DFT results

## Ni on the Si site at the (131) twin boundary in C54 TiSi2, substituting on the most open Si site, one solute atom per 0.73 nm², with a the shortest axis and c the longest
DFT-r2SCAN results
remark: not checked against measurements
segregation energy from a substitutional site in bulk TiSi2 (negative if bound): -1.24 eV